First-principles data

BaSr2Cl6 in P-3m1 | r²SCAN+rVV10 | formation energy: -2.95 eV per atom